{"formula": "monoclinic Nb₆C₅", "xc": "r2SCAN", "density [g/cm³]": 7.63, "energy above competing phases [meV/atom]": -65, "cohesive energy [eV/atom]": 7.67, "states at Fermi level [per eV per atom]": 0.36}